{"formula": "thermally activated (plasma-free) ALD of Mo5Si3 on Mo5Si3(110) with Si termination, half-cycles in the order MoO2Cl2, SiH2Cl2", "case": "doses: 10 Pa for 2 s then 100 Pa for 10 s, with 5 s purges", "xc": "a mean-field microkinetic model on optB88-vdW//rev-vdW-DF2 (worse than guessing on published processes)", "remark": "this model missed its lab check; some by-products' volatility is assumed; saturation is unsure, as dense layers rebuild the surface; no growth of Mo5Si3, with solid SiO2 favoured; that may be false, as this functional puts deposition too far uphill; not yet steady", "net Mo GPC at 300 °C [atoms/nm²]": 0.00, "net Si GPC at 300 °C [atoms/nm²]": 0.00}
{"formula": "thermal ALD of Mo2N by sequential MoBr4 and then N2H4 exposures on Mo/N-terminated β-phase Mo2N(001)", "case": "doses: 10 Pa for 2 s then 100 Pa for 10 s, with 5 s purges", "xc": "a mean-field microkinetic model on RPBE//rev-vdW-DF2 (worse than guessing on published processes)", "remark": "this model missed its lab check; the model lacks some of a nitride's states, so a lack of growth may be false; growth from the precursor alone may be false; saturation is unsure, as dense layers rebuild the surface; no growth of Mo2N; that may be false, as this functional puts deposition too far uphill", "net Mo GPC at 100 °C [atoms/nm²]": 0.00, "net N GPC at 100 °C [atoms/nm²]": 0.00, "net Mo GPC at 200 °C [atoms/nm²]": 0.00, "net N GPC at 200 °C [atoms/nm²]": 0.00, "net Mo GPC at 300 °C [atoms/nm²]": 0.00, "net N GPC at 300 °C [atoms/nm²]": 0.00}
{"formula": "thermal ALD of MoSi2 on Si-terminated hexagonal MoSi2(10-11) from Mo((CH3)3CN)2(N(CH3)2)2, then SiH3CH3", "case": "doses: 10 Pa for 2 s then 100 Pa for 10 s, with 5 s purges", "xc": "a mean-field microkinetic model on optB88-vdW//rev-vdW-DF2 (worse than guessing on published processes)", "remark": "this model missed its lab check; growth from the precursor alone may be false; the model has no sink for the precursor's carbon, so any that stays limits growth; saturation is unsure, as dense layers rebuild the surface; no growth of MoSi2, with solid C favoured; that may be false, as this functional puts deposition too far uphill; not yet steady", "net Mo GPC at 300 °C [atoms/nm²]": 0.0063, "net Si GPC at 300 °C [atoms/nm²]": 0.013}
{"formula": "thermal ALD of Mo on Mo(111) using bis(ethylbenzene)molybdenum followed by N2H4", "case": "doses: 10 Pa for 2 s then 100 Pa for 10 s, with 5 s purges, PhEt: ethylbenzene", "xc": "a mean-field microkinetic model on rev-vdW-DF2 (worse than guessing on published processes)", "remark": "this model missed its lab check; the precursor already loosens a ligand as it lands; the model has no sink for the precursor's carbon, so any that stays limits growth; saturation is unsure, as dense layers rebuild the surface; no growth of Mo, with solid MoC favoured; that may be false, as this functional puts deposition too far uphill; not yet steady; a gap in growth may be false, as a full layer can jam in the model", "net Mo GPC at 200 °C [atoms/nm²]": 0.035}